DFT results

compound & case & theory & zero-point correction to the activation barrier (from the adsorbed state) [eV] & zero-point correction to the transition-state energy (relative to the separated reactants) [eV] & zero-point correction to the adsorption energy before reaction [eV] & zero-point correction to the reaction energy (from the separated reactants to the product) [eV] \\
\hline
otherwise H-terminated Si(001)-(2×1) with rebonded SB steps & reaction SiH2Cl2(g) → SiHCl2* + H* (dissociative adsorption) at the two atoms of the upper terrace's last dimer (bare Si and bare Si), cell cross-section 4.73 nm² parallel to the surface & r2SCAN+rVV10 & -0.02 & -0.01 & 0.00 & 0.02 \\